DFT results

Hf₂Ta₃Mo₃C₈ (P1, triclinic), neutral Ta on the Hf site (TaHf) (site 1 of 2), 32-atom cell, from the pure elements
functional: optB88-vdW
remark: doubtful: it includes the strain energy of another functional's geometry
formation enthalpy: 0.85 eV

Ba2HfFeO6 (Fm-3m), neutral O vacancy, 30-atom cell, from the pure elements
functional: r²SCAN
formation enthalpy: 2.09 eV